We ran r2SCAN meta-GGA on an O atom (bonded to 1 Ga and 2 Zn; 1.95 Å from the defect) at interstitial H (charge +1; as a hydroxyl; nearest metals Zn at 2.4 Å, Zn at 2.5 Å, Ga at 2.6 Å, Zn at 2.7 Å and Ga at 3.0 Å) in amorphous Ga-Zn-O with Ga:Zn = 2:1 (remark: not checked against measurements; a learned potential made the glass; includes a lasting rearrangement of the glass; without the cell's charged background, about 0.2 eV higher per unit of positive charge; with the core hole its sign may differ) and found that its initial-state O 1s core-level shift (CLS) from the mean O binding energy in the defect-free film is -0.51 eV and its O 1s binding energy shift without final-state effects, relative to the same atom in the absence of the defect is 0.05 eV.

We ran r2SCAN meta-GGA on an O atom (bonded to 2 In and 2 Zn; to 2 In and 1 Zn without the defect; 3.73 Å from the defect) at an O vacancy holding one H (charge -1; as H on metal; the missing O was bonded to 2 In and 2 Zn; nearest metals In at 1.9 Å, Zn at 2.1 Å, Zn at 2.1 Å, In at 2.2 Å and Zn at 3.5 Å) in amorphous In-Zn-O with In:Zn = 1:2 (remark: not checked against measurements; a learned potential made the glass; it may ionize in a larger cell; metals trap two of the electrons, and in HSE06 such forms are almost never as stable as charge +1; without the cell's charged background, about 0.2 eV higher per unit of positive charge; with the core hole its sign may differ) and found that its initial-state O 1s core-level shift (CLS) from the mean O binding energy in the defect-free film is -0.34 eV and its O 1s binding energy shift without final-state effects, relative to the same atom in the absence of the defect is -0.12 eV.